Computed values

formula, symmetry, case, method, result
rhombohedral Hf2O10V2Zr, R3m, -, PET-OMat-S (machine-learned potential), lowest optical phonon at the zone centre (negative if imaginary) 84.09 cm⁻¹
rhombohedral CaHgMg2O4, R3m, at a pressure of 15 GPa, PET-OMat-S+D3(BJ) (machine-learned potential), volume 10.7 Å³ per atom
monoclinic ordered Si0.5Ge0.125Sn0.375, Cm, -1.5% (001) biaxial strain, r2SCAN, volume 25.1 Å³ per atom
monoclinic Co2FeNi, C2/m, -, r2SCAN+rVV10, density of states within about 0.2 eV of the Fermi level 0.763 states/eV per atom; mean Fermi velocity 3.491 10⁵ m/s; spin polarisation near the Fermi level -66.31 %; largest spin moment on one atom 2.881 μB